Computed values

According to rev-vdW-DF2//r²SCAN+rVV10, CO adsorbed on InP(100)-(2×2), ending in P dimers with one H each (coverage 0.72 per nm², intact) (remark: not checked against measurements; at best metastable, as a reacted form is lower in r2SCAN+rVV10; a bond of the surface opens) has an adsorption energy, defined as E(adsorbate/surface) − E(surface) − E(free adsorbate) of -0.24 eV.
According to harmonic transition-state theory on RPBE//rev-vdW-DF2, CH₃CH₂I* dissociation to CH₃CHI* + H* on CO/Ru(0001) with 9.8 CO species/nm² (slab cell with a surface area of 1.02 nm²) (remark: an adsorbed state may be short-lived; further bonds break past the saddle) has a log10 of the reverse reaction rate per site in s⁻¹ at unit coverages and 300 °C of 10.5.